{"formula": "SrMgSn2Se4 (strontium magnesium tin selenide)", "sg": "No. 65", "case": "ε_biax = +3% in the (100) plane", "xc": "DFT (PBEsol)", "volume [Å³/atom]": 26.6}
{"formula": "Ti-Ta-Nb-Ru compound TiTa3Nb2Ru6", "sg": "No. 99", "xc": "BEEF-vdW", "volume [Å³/atom]": 15.9}